r²SCAN run on BaSc2HfInCO(001) [P4/nmm] finished: surface energy γ = 0.2 J/m2